* TiCu4Zn [F-43m]: r2SCAN meta-GGA mean atomic volume 12.8 Å^3/atom
* BaPd2Zn3 [P6/mmm]: r2SCAN meta-GGA total magnetic moment per atom 0.00 μ_B/atom
* LiTaS3 [Cmcm]: HSE06 hybrid DFT calculated direct gap Eg^dir 0.62 eV
* NbMoO2F4 [C2/m]: r2SCAN+U theoretical density 3.80 g/cc
* Lu2GaAlO6 [P31m]: HSE06 hybrid DFT calculated energy gap 4.89 eV
* Ca7N10 [C2/m]: r2SCAN meta-GGA total magnetic moment per atom 0.00 μ_B/atom
* CsBiFeI7 [R3m]: GGA-PBE theoretical density 4.27 g/cc, decomposition energy (negative if stable) 32 meV per atom, cohesive energy of the solid 2.31 eV per atom
* MgCr3HfN5 [P2_1/m]: r2SCAN meta-GGA enthalpy of formation -1.18 eV per atom
* CaAlSiN3 [P2_1]: r2SCAN meta-GGA calculated energy gap 3.83 eV; vs expt.: CaAlSiN3 (Cmc21): optical gap 5.3 eV (powder, absorption edge, approximate, diffuse reflection)
* Bi2FeAlO6 [R3], element: Fe: PBEsol+U+V (U and V by linear response) PBEsol+U+V max. site moment 3.89 Bohr magnetons
* K2ZnPo2 [Ibam]: r2SCAN+rVV10 calculated energy gap 1.76 eV
* FeNbBr6 [P-31m]: PBE+U enthalpy of formation -0.83 eV per atom
* Li2GaAlTe4 [I-4]: HSE06, on r2SCAN's cells pressure coefficient of the HSE06 band gap -38.8 meV per GPa
* Ta2ReNi2 [I4/mmm]: GGA-PBE enthalpy of formation -0.36 eV per atom
* GdPt9 [R-3m]: GGA-PBE total magnetic moment per atom 0.00 μ_B/atom
* BeH2B2O5 [C2]: r2SCAN0 calculated direct gap Eg^dir 8.09 eV, theoretical density 1.78 g/cc, decomposition energy (negative if stable) 111 meV per atom